Simulation summary

According to r2SCAN+rVV10, K6Br5F (No. 12) has a K 3p PDOS per atom integrated over occupied states of 6.0, a potassium 3p band centre (filled states only, valence band top at zero) of -11.54 eV, a Br 4p PDOS per atom integrated over occupied states of 5.8, a bromine 4p band centre (filled states only, valence band top at zero) of -0.61 eV, a F 2p PDOS per atom integrated over occupied states of 5.8 and a fluorine 2p band centre (filled states only, valence band top at zero) of -1.46 eV.
At the r²SCAN level, W3Mo4 (No. 139) shows a real part of the dielectric constant at a wavelength of 633 nm of 4.1 and an imaginary permittivity ε″ at 633 nm of 30.
According to r2SCAN+rVV10, Ba2SrInO (No. 123) has a magnitude of the Sr quadrupole coupling constant of 89.3 MHz, a max. NQR freq. (Sr) of 14.9 MHz, an EFG V_zz (In) of 13.8 ×10²¹ V/m², an In-site field-gradient asymmetry parameter of 0.00, a magnitude of the In quadrupole coupling constant of 257 MHz and a max. NQR freq. (In) of 42.8 MHz.
At the r²SCAN level, W2Mo5 (No. 166) shows an electronic density of states N(E_F) with SO coupling of 0.49 per eV per atom.
At the r²SCAN level, Cs2BiPaO6 (No. 225) shows an EFG V_zz (Cs) of 0.00 ×10²¹ V/m², an EFG V_zz (Bi) of 0.00 ×10²¹ V/m², an EFG V_zz (Pa) of 0.00 ×10²¹ V/m², an EFG V_zz (O) of 11.3 ×10²¹ V/m², an O-site field-gradient asymmetry parameter of 0.00 and a magnitude of the O quadrupole coupling constant of 6.97 MHz.
According to r2SCAN shifted to the HSE06 gap, B2AsP (No. 122) has a refractive index for 589 nm light polarised normal to the c axis of 3.08 and a real part of the refractive index for E ∥ c at 589 nm of 3.07.
At the r²SCAN level, Nb2SnC (C2/m) shows an imaginary part of the dielectric constant due to interband transitions at 3 eV of 19 and an imaginary part of the dielectric constant due to interband transitions at 5 eV of 11.
At the r²SCAN level, Zr3IrGa3Ge2 (P-62m) shows a shear modulus G of 24.7 GPa, an E of 69.8 GPa, a Poisson ratio of 0.42, a density of 8.74 g cm⁻³, a bulk modulus of 137 GPa and a universal anisotropy of 4.8.
At the r²SCAN level, Li8N2Te (No. 109) shows a hydrostatic pressure coefficient of the energy gap of 5.3 meV/GPa, a computed volume deformation potential of the band gap a_V of -0.26 eV and a bulk modulus of 50.1 GPa.
According to r2SCAN+U, Ba3Fe2WO9 (No. 186) has a volume per atom of 13.7 Å^3/atom.
At the r2SCAN+rVV10 level, Sr4MnAs4 (No. 137) shows a compression modulus of 46 GPa.
At the r2SCAN+rVV10 level, C28H16Cu2F8N2O10 (No. 2) shows a depth of the opposite-spin VBM below the overall VBM of 0.26 eV and an energy of the other spin channel's band edge above the conduction band minimum of 1.47 eV.
At the r2SCAN+rVV10 shifted to the HSE06 gap level, Na2SrOsCl8 (No. 10) shows a computed offset of the absorption onset above the band gap of 0.07 eV, an energy at which direct absorption first reaches 10 per micrometre of 2.74 eV, a linear absorption coefficient (direct transitions, 589 nm) of 0.00 per μm and a η_max of an ideal 0.5 μm thick solar cell (direct transitions only) of 10.3 %.
At the r²SCAN level, ScZrNi2Al4 (No. 38) shows a color coordinate L* of 78, an a* (CIELAB colour) of -1, a CIE 1976 b* coordinate of 7 and a chroma (C*_ab) of 7.
According to r²SCAN, Cr2CoNi (No. 47) has a volume per atom of 11.7 Å^3/atom.
According to r²SCAN, La2Cu4Sn3Ge (P-4m2) has a volume per atom of 20.7 Å^3/atom.
According to r2SCAN+rVV10, C6H7BrN2O3Pb (P21/c) has a computed minimum direct band gap with spin-orbit coupling of 2.16 eV.
According to r2SCAN+rVV10, C5H12N8O8 (No. 82) has an energy separation between the two highest valence bands of 0.00 eV.
At the r²SCAN level, Sr2CuPtO6 (No. 87) shows an abs(m_spin) on Cu (SOC) of 0.80 μ_B, an abs(m_spin) on Pt (SOC) of 0.42 μ_B, an abs(m_spin) on O (SOC) of 0.21 μ_B and a spin contribution to the total magnetic moment with SOC of 2.72 μB per formula unit.
According to r²SCAN, HfTiCSe (No. 187) has an average net Bader charge per Hf atom of 1.81 e, an average net Bader charge per Ti atom of 1.61 e, an average net Bader charge per C atom of -2.17 e and an average net Bader charge per Se atom of -1.25 e.
According to r²SCAN, Mg7Ag12Ga (R3m) has a plasma frequency ω_p of 6.91 eV, a root-mean-square Fermi velocity of 11.1 ×10⁵ m/s, a resistivity–mean free path product (ρλ) of 11.8 ×10⁻¹⁶ Ω m², a lowest free-carrier plasma energy of 5.93 eV, a maximum plasma energy ħω_p of 7.35 eV and a resistivity–mean free path product along the best axis of 10.5 ×10⁻¹⁶ Ω m².
At the r2SCAN+rVV10 level, Ba2ZnGeN (No. 11) shows a formation enthalpy of -0.60 eV per atom.
According to r²SCAN, Ca3SeS2 (No. 71) has a Se 4p PDOS per atom integrated over occupied states of 5.4, a selenium 4p band centre (filled states only, valence band top at zero) of -1.37 eV, a S 3p PDOS per atom integrated over occupied states of 5.4 and a sulfur 3p band centre (filled states only, valence band top at zero) of -1.61 eV.
At the r²SCAN level, RbAu3Ga2 (No. 62) shows a reflectivity (450 nm) of 55 %, a reflectivity (550 nm) of 57 %, a reflectivity (633 nm) of 58 % and a reflectivity (650 nm) of 58 %.